DFT results

amorphous Hf84Nb16 oxide was studied in r2SCAN+rVV10 (remark: a learned potential made the glass; this method failed its lab check; its conductivities tend to be low), where its Allen–Feldman (AF) thermal conductivity at T = 300 K equals 0.857 W/mK and its thermal diffusivity at 300 K equals 0.339 mm²/s. Within r2SCAN+rVV10, glassy Ge–Te–Se (12 at.% Ge, 38 at.% Te and 50 at.% Se) (remark: a learned potential made the glass; this method failed its lab check; its conductivities tend to be low) is found to have an Allen–Feldman (AF) thermal conductivity at T = 300 K of 0.127 W/mK and a thermal diffusivity at 300 K of 0.105 mm²/s. glassy (Hf0.66Zr0.34)O2 was studied in r2SCAN+rVV10 (remark: a learned potential made the glass; this method failed its lab check; its conductivities tend to be low), where its Allen–Feldman (AF) thermal conductivity at T = 300 K equals 0.873 W/mK and its thermal diffusivity at 300 K equals 0.347 mm²/s. Within r2SCAN+rVV10, glassy Al-Ca-Si-O-N (cation ratio Al:Ca:Si = 65:19:16, N/(N+O) = 0.38) (remark: a learned potential made the glass; this method failed its lab check; its conductivities tend to be low) is found to have an Allen–Feldman (AF) thermal conductivity at T = 300 K of 1.20 W/mK and a thermal diffusivity at 300 K of 0.534 mm²/s. glassy SnAlInOx (Sn:Al:In = 58:23:19) was studied in r2SCAN+rVV10 (remark: a learned potential made the glass; this method failed its lab check; its conductivities tend to be low), where its Allen–Feldman (AF) thermal conductivity at T = 300 K equals 0.835 W/mK and its thermal diffusivity at 300 K equals 0.336 mm²/s. glassy HfBaLaOx (Hf:Ba:La = 40:34:26) was studied in r2SCAN+rVV10 (remark: a learned potential made the glass; this method failed its lab check; its conductivities tend to be low), where its Allen–Feldman (AF) thermal conductivity at T = 300 K equals 0.605 W/mK and its thermal diffusivity at 300 K equals 0.298 mm²/s. Within r2SCAN+rVV10, amorphous Ge17Te83 (remark: a learned potential made the glass; this method failed its lab check; its conductivities tend to be low) is found to have an Allen–Feldman (AF) thermal conductivity at T = 300 K of 0.127 W/mK and a thermal diffusivity at 300 K of 0.113 mm²/s. amorphous Zr43Si29Y28 oxide was studied in r2SCAN+rVV10 (remark: a learned potential made the glass; this method failed its lab check; its conductivities tend to be low), where its Allen–Feldman (AF) thermal conductivity at T = 300 K equals 0.851 W/mK and its thermal diffusivity at 300 K equals 0.375 mm²/s. Within r2SCAN+rVV10, amorphous Si75C25 at 2.384 g/cm³ (remark: a learned potential made the glass; this method failed its lab check; its conductivities tend to be low) is found to have an Allen–Feldman (AF) thermal conductivity at T = 300 K of 0.753 W/mK and a thermal diffusivity at 300 K of 0.424 mm²/s. amorphous In14Sn8Se78 was studied in r2SCAN+rVV10 (remark: a learned potential made the glass; this method failed its lab check; its conductivities tend to be low), where its Allen–Feldman (AF) thermal conductivity at T = 300 K equals 0.152 W/mK and its thermal diffusivity at 300 K equals 0.112 mm²/s. Within r2SCAN+rVV10, amorphous In74Hf26 oxide (remark: a learned potential made the glass; this method failed its lab check; its conductivities tend to be low) is found to have an Allen–Feldman (AF) thermal conductivity at T = 300 K of 0.807 W/mK and a thermal diffusivity at 300 K of 0.322 mm²/s. Within r2SCAN+rVV10, glassy HfWLaOx (Hf:W:La = 57:38:5) (remark: a learned potential made the glass; this method failed its lab check; its conductivities tend to be low) is found to have an Allen–Feldman (AF) thermal conductivity at T = 300 K of 0.579 W/mK and a thermal diffusivity at 300 K of 0.268 mm²/s. Within r2SCAN+rVV10, glassy Al-Zr-Si-O-N (cation ratio Al:Zr:Si = 70:24:6, N/(N+O) = 0.5) (remark: a learned potential made the glass; this method failed its lab check; its conductivities tend to be low) is found to have an Allen–Feldman (AF) thermal conductivity at T = 300 K of 1.18 W/mK and a thermal diffusivity at 300 K of 0.494 mm²/s. glassy As–Te–Se (25 at.% As, 57 at.% Te and 18 at.% Se) was studied in r2SCAN+rVV10 (remark: a learned potential made the glass; this method failed its lab check; its conductivities tend to be low), where its Allen–Feldman (AF) thermal conductivity at T = 300 K equals 0.131 W/mK and its thermal diffusivity at 300 K equals 0.108 mm²/s. Within r2SCAN+rVV10, glassy As–Sb–Te–Se (28 at.% As, 10 at.% Sb, 38 at.% Te and 24 at.% Se) (remark: a learned potential made the glass; this method failed its lab check; its conductivities tend to be low) is found to have an Allen–Feldman (AF) thermal conductivity at T = 300 K of 0.140 W/mK and a thermal diffusivity at 300 K of 0.111 mm²/s. Within r2SCAN+rVV10, glassy In-Sn-Ga-O (cation ratio In:Sn:Ga = 64:29:7) (remark: a learned potential made the glass; this method failed its lab check; its conductivities tend to be low) is found to have an Allen–Feldman (AF) thermal conductivity at T = 300 K of 0.781 W/mK and a thermal diffusivity at 300 K of 0.316 mm²/s.